* Mn$_{2}$PtPd (space group P4/mmm): r²SCAN (remark: not the ground state; without LO-TO splitting) highest zone-center phonon 238 cm-1
* chalcopyrite zinc silicon diarsenide, at p = 6 GPa: GGA-PBEsol (remark: without LO-TO splitting) highest zone-center phonon 422 cm-1